First-principles data

Calculations on Ag substituting for Ga in GaN (gallium nitride) (charge +1, spin 3/2, about C3v symmetry, nucleus: Ga with 4 N at 1.94 to 1.95 Å, 3.23 Å from the atom with the most spin, mean of 3 alike) with r2SCAN on HSE06 geometries yield a quadrupole coupling eQVzz/h of ⁶⁹Ga of 9.59 MHz and a net spin on the atom (in its Voronoi cell) of -0.001 electrons.

Calculations on Ti substituting for Ga in beta-gallium oxide (C2/m, monoclinic) (charge 0, spin 1/2, on the Ga site with 6 O at a mean 2.00 Å, about Cs symmetry, nucleus: Ga with 6 O at 1.93 to 2.07 Å, 3.07 Å from the atom with the most spin, mean of 2 alike) with DD-PBE0 on HSE06 geometries (remark: the sign means little, as η is near 1) yield a quadrupole coupling eQVzz/h of ⁶⁹Ga of -7.19 MHz.